Calculated properties

Within r²SCAN, GeP4SnZn2 (space group I-4, No. 82) is found to have a magnetization M of 0.00 μB/atom.
As2Se3V3 (space group C2/m, No. 12) was studied in r²SCAN+rVV10, where its magnetization M equals 0.00 μB/atom.
Within r²SCAN, Cl2Mo5O14 (space group Cm, No. 8) is found to have a magnetization M of 0.00 μB/atom.
Within r²SCAN+rVV10, N2O7Zr (space group Pbcn, No. 60) is found to have a magnetization M of 0.00 μB/atom.
Within r²SCAN, Co2NiPt (space group Cmcm, No. 63) is found to have a magnetization M of 1.31 μB/atom.
Within r²SCAN+U+rVV10, As2FeO4 (space group P42/mbc, No. 135) is found to have a magnetization M of 0.00 μB/atom.
Within r²SCAN, Ca3MgTcO6 (space group R-3c) is found to have a magnetization M of 0.00 μB/atom.
Within r²SCAN, GaN4Ti8 (space group I4/m, No. 87) is found to have a magnetization M of 0.00 μB/atom.
Within r²SCAN, B2CO (space group Pmn21, No. 31) is found to have a magnetization M of 0.00 μB/atom.
CuGa2N5Si2 (space group P-6m2, No. 187) was studied in r²SCAN, where its magnetization M equals 0.00 μB/atom.
Ni2O(SO4) (space group I41/amd) was studied in r²SCAN+U, where its magnetization M equals 0.00 μB/atom.
LaNi (space group Cmcm) was studied in r²SCAN, where its magnetization M equals 0.00 μB/atom.